- (110)-oriented KBaSb surface in F4̄3m, 8.6 Å thick: LDA electron affinity (EA) 2.70 eV
- (101)-oriented Na₂PdH₄ surface in I4/mmm, 12.3 Å thick: HSE06 electron affinity (EA) 2.10 eV
- (101)-oriented RaFAt surface in P4/nmm, 8.3 Å thick: PBEsol electron affinity (EA) 1.50 eV
- BiTe₂ in C2/m, 2D slab, 2 monolayers: rVV10 (remark: doubtful) electron affinity (EA) 4.19 eV
- (100)-oriented zircon LuVO₄ surface, 3.5 Å thick: r2SCAN electron affinity (EA) 3.73 eV
- (100)-oriented SrMoO₄ surface in Cmcm, 11.4 Å thick: TASK electron affinity (EA) 2.68 eV
- Zn2GeTe4 in I-42m, (101) surface, 16.0 Å film: PBEsol electron affinity (EA) 4.47 eV
- (100)-oriented CsNaHgTe₂ surface in I4̄m2, 4.8 Å thick: HISS+SOC electron affinity (EA) 2.58 eV